First-principles data

ZrAu₅Al₂ in P4/mmm, tetragonal | r2SCAN (remark: the magnetic order is undecided) | net magnetic moment 0.05 μB/atom
orthorhombic indium(III) molybdate | r2SCAN | net magnetic moment 0.00 μB/atom
PrCo₂As₂ in I4/mmm, tetragonal | r2SCAN (remark: 4f moments left out; the magnetic order is undecided) | net magnetic moment 0.38 μB/atom
calcium tetrafluoroberyllate in P6₂22, hexagonal | r2SCAN | net magnetic moment 0.00 μB/atom
K₈Sb₂O₉ in C2/m, monoclinic | r2SCAN | net magnetic moment 0.00 μB/atom
LiY₂BCl₂ in P3̄m1, trigonal | r2SCAN | net magnetic moment 0.00 μB/atom
MgRhCu₄ in Cmmm, orthorhombic | PBE | net magnetic moment 0.00 μB/atom
ordered Rb₀.₅K₀.₅BiO₃ in R3̄, rhombohedral | r2SCAN | net magnetic moment 0.00 μB/atom
Tl₃AsS₄ in R3m, rhombohedral | r2SCAN | net magnetic moment 0.00 μB/atom
Ca₆SnSbO₂ in Fm3̄m, cubic | r2SCAN | net magnetic moment 0.00 μB/atom
Cs2PdCd6 in C2/m | r2SCAN+rVV10 | net magnetic moment 0.00 μB/atom
LuScAl₂O₆ in Pmn2₁, orthorhombic | r2SCAN | net magnetic moment 0.00 μB/atom
VRe₂Si₂ in P4/mmm, tetragonal | r2SCAN (remark: the magnetic order is undecided) | net magnetic moment 0.01 μB/atom
Sc₂Po₃ in R3̄m, rhombohedral | r2SCAN+rVV10 | net magnetic moment 0.00 μB/atom
Ac₂PtAg in Pmc2₁, orthorhombic | r2SCAN | net magnetic moment 0.00 μB/atom
KZnP in P213 | r2SCAN | net magnetic moment 0.00 μB/atom
Cs2CuSbBr6 in R3m | r2SCAN+rVV10 | net magnetic moment 0.00 μB/atom
Na3AlF6 in P21/c | r2SCAN | net magnetic moment 0.00 μB/atom
ThGa₂ in I4₁/amd, tetragonal | PBE | net magnetic moment 0.00 μB/atom
La3ThN4 in R3m | r2SCAN | net magnetic moment 0.00 μB/atom
Li₂BaI₄ in Cccm, orthorhombic | r2SCAN+rVV10 | net magnetic moment 0.00 μB/atom
Sc₂Ti₂O₇ in Fd3̄m, cubic | r2SCAN | net magnetic moment 0.00 μB/atom
Cu(NH3)Cl in I213 | r2SCAN+rVV10 | net magnetic moment 0.00 μB/atom
Zr₂BeAs₂ in P6̄m2, hexagonal | PBE | net magnetic moment 0.00 μB/atom